1. Mn4Ta2O9 (P-3c1), neutral O vacancy, O-rich: r2SCAN+U formation energy 5.8 eV